Simulation summary

r2SCAN+rVV10 run on AuI in Cmcm, (010) surface finished: specific surface energy = 0.04 J/m²
r²SCAN run on KTh2S4 (001) in P2_1/m, monoclinic finished: specific surface energy = 0.17 J/m²
r2SCAN+rVV10 run on Bi2MgTe4 (10-1) in C2/m, monoclinic finished: specific surface energy = 0.36 J/m²
r²SCAN run on filled skutterudite TbFe4P12 (110), without spin polarization finished: specific surface energy = 1.64 J/m²
r²SCAN run on YPS (210) in Pnma, orthorhombic finished: specific surface energy = 1.17 J/m²
r²SCAN run on K3SbO (011) in P1, triclinic finished: specific surface energy = 0.25 J/m²
r2SCAN+rVV10 run on NiIn4 (111) in Cmce, orthorhombic, without spin polarization finished: specific surface energy = 0.79 J/m²
r²SCAN run on Be26PdS27 (110) in F-43m, cubic finished: specific surface energy = 0.63 J/m²
r²SCAN run on KSrSiTe3 in C2/m, (001) surface (remark: may be polar) finished: specific surface energy = 0.60 J/m²
r²SCAN run on ZnBeSi2N4 (10-1) in Pc, monoclinic finished: specific surface energy = 2.29 J/m²
r²SCAN run on Ti3NbGaGe7 (111) in Pmm2, orthorhombic finished: specific surface energy = 1.27 J/m²
r²SCAN run on Sc3SiSb (001) in P4/nmm, tetragonal finished: specific surface energy = 0.47 J/m²
r²SCAN run on SrLaAlGeO6 (110) in F-43m, cubic finished: specific surface energy = 1.58 J/m²
r²SCAN run on RbSr3Cu11CoO16 (20-1) in C2/m, monoclinic (remark: may be polar) finished: specific surface energy = 0.65 J/m²
r²SCAN run on NbAg2 (001) in Cmme, orthorhombic finished: specific surface energy = 0.87 J/m²
r²SCAN run on (NH4)3CsSn4F12 in P1, (011) surface finished: specific surface energy = 0.15 J/m²
r²SCAN run on Sc2Ir3Al9 (100) in Cmcm, orthorhombic finished: specific surface energy = 1.79 J/m²
r2SCAN+rVV10 run on SnGe4 (310) in I4_1/a, tetragonal finished: specific surface energy = 1.17 J/m²
r²SCAN run on KNaCu2TeS in Pmmn, (001) surface finished: specific surface energy = 0.09 J/m²
r²SCAN run on NaAgCl2 (10-14) in R-3m, rhombohedral finished: specific surface energy = 0.20 J/m²
r²SCAN run on SrWN2 (11-22) in P6_3/mmc, hexagonal finished: specific surface energy = 0.89 J/m²
r²SCAN run on La16O23(O2) in P1, (1-31) surface finished: specific surface energy = 0.76 J/m²
r²SCAN run on Ba6PdCu (10-10) in P-31c, trigonal, alternative termination finished: specific surface energy = 0.44 J/m²
r²SCAN run on Zr3N2F6 (0001) in P-62m, hexagonal (remark: may be polar) finished: specific surface energy = 1.73 J/m²
r²SCAN run on HgSi2O4 (001) in Imma, orthorhombic (remark: may be polar) finished: specific surface energy = 1.50 J/m²
r2SCAN+rVV10 run on Tl4AlBr3Cl4 in P63, (21-31) surface (remark: perhaps lowered by a distortion) finished: specific surface energy = 0.21 J/m²
r²SCAN run on AlSiCN (130) in Pmn2_1, orthorhombic finished: specific surface energy = 2.55 J/m²
r²SCAN run on Hf6Rh7As3Te4 (14-50) in R3, rhombohedral (remark: may be polar) finished: specific surface energy = 1.43 J/m²
r2SCAN+rVV10 run on arsenic anhydride (100) in P4_12_12, tetragonal (remark: perhaps lowered by a distortion) finished: specific surface energy = 0.89 J/m²
r2SCAN+rVV10 run on LiAlZr6I12 (13-41) in R-3, rhombohedral finished: specific surface energy = 0.32 J/m²
r²SCAN run on FeGa in Pnma, (102) surface finished: specific surface energy = 1.19 J/m²
r²SCAN run on LuHf2Pt3SnGeBi (401) in C222_1, orthorhombic finished: specific surface energy = 1.61 J/m²